[r2SCAN molecular dynamics] fluorinated monoclinic HfO2(001), with 7.6 bridging F per nm², recoil ejection of O from the surface, kick along the outward normal to the O atom, which has 2 O-Hf bonds to the surface and lies 0.21 Å below the highest atom, 1.06 nm² cell at 0 K (remark: not checked against measurements): outward E_kin of O after escape (estimate for 10.74 eV recoil) = 0.41 eV, outward E_kin of O after escape (estimate for 14.01 eV recoil) = 3.81 eV
[r2SCAN molecular dynamics] bare α-quartz SiO2(0001), closed by siloxane bridges, recoil ejection of O from the surface, kick 25° from the outward normal at a random open azimuth to the O atom, which has 2 O-Si bonds to the surface and is outermost, 1.44 nm² cell at 0 K (remark: not checked against measurements): outward E_kin of O after escape (estimate for 11.57 eV recoil) = 0.64 eV, outward E_kin of O after escape (estimate for 14.27 eV recoil) = 3.06 eV